Compound  Symmetry  System  Method  Remark  Electron work function [eV]
Ni$_2$TiHf (11-20) surface  R-3m  6.2 Å slab  HSEsol  -  3.97
AuMgSr (010) surface  Pnma  6.7 Å slab  DFT-PBEsol  -  3.12
SrNiAl2  R-3m  (11-20) surface, 12.5 Å film  DFT-HSE06  -  3.51
AlMn$_3$Nb$_2$ (10-10) surface  P6$_3$/mmc  4.2 Å slab  DFT-r2SCAN  doubtful  4.01
AuIn3  -  (100) film, about 10 Å thick  DFT (LDA)  -  4.05
W$_2$Ti$_2$C$_3$ (010) surface  C2/m  7.6 Å slab  DFT-r2SCAN  -  3.65
Al$_2$GaMn (100) surface  I4/mmm  3.7 Å slab  PBEsol+SOC  -  4.06
InPt$_5$  -  (010) slab, ~12 Å thick, outermost Pt replaced by Ag  mTASK  -  3.43
SrPdZnGa2  I-4m2  (100) surface, 6.6 Å film  DFT-PBEsol  -  3.54
Al$_4$CoIr$_5$ (110) surface  P4/mmm  8.4 Å slab  HISS  doubtful  4.98
MoWSSe$_3$  -  Nb$_{W}$ defect in a sheet, substitution level 1/6  DFT-PBEsol  doubtful  5.69
NiTi$_2$ (001) surface  I4/mmm  14.4 Å slab  r²SCAN+rVV10  -  4.02
In$_2$Pd$_3$Sb  -  (110) slab, thickness ≈ 12 Å, indices referred to the ordered cell, Tl substituted for the outermost In  MS-PBEl  -  4.24
GaPdSc (11-20) surface  P-6m2  6.5 Å slab  HSEsol  -  4.44
Rh5Zn  P4/mmm  (101) surface, 7.8 Å film  DFT-r2SCAN  -  4.54
Au$_4$La (001) surface  I4/mmm  9.7 Å slab  DFT-r2SCAN  -  3.83
Fe$_8$Si (100) surface  I4/mmm  10.9 Å slab  DFT-PBEsol  doubtful  4.21
V8Co  I4/mmm  (110) surface, 18.5 Å film  r²SCAN+rVV10  -  5.02
PtScMg  -  (001) slab, thickness ≈ 8 Å, indices referred to the ordered cell, Hf substituted for the outermost Sc  DFT-r2SCAN  -  3.88
Pt$_2$HfScSr  -  (100) slab, approximately 9 Å thick  r²SCAN-L  -  3.44
In$_3$Ti$_4$  -  (0001) slab, approximately 12 Å in thickness, {0001}-oriented with respect to the parent hexagonal axes  optB88-vdW  -  4.12
Pd$_2$Nb (010) surface  Immm  7.8 Å slab  DFT-HSE06  -  4.20
BaZn  Pm-3m  (110) surface, 11.3 Å film  vdW-DF-cx  -  1.02
Ru$_2$MoNb$_3$  -  (010) slab, approximately 13 Å thick, {110} in cubic notation  DFT-PBEsol  -  4.53
ZrYGe (100) surface  P4/nmm  12.4 Å slab  DFT-r2SCAN  -  3.51
Hf2Ni  I4/mcm  (100) surface, 9.5 Å film  DFT-HSE06  -  3.15
TiHf$_2$Se$_6$  P-31m  ultrathin sheet, 2 ML  DFT (LDA)  -  5.55
NaFeP  P4/nmm  (101) surface, 6.5 Å film  DFT-r2SCAN  doubtful  3.46
Fe$_{11}$Si (010) surface  Cmmm  17.7 Å slab  DFT-r2SCAN  -  4.85
AlAg$_2$Y$_3$ (110) surface  P4/mmm  7.5 Å slab  DFT-r2SCAN  -  3.44
Y$_2$TeS (11-20) surface  R3m  7.9 Å slab  WC  -  3.26
W5Mo  C2/m  (100) surface, 18.9 Å film  optB88-vdW  -  4.44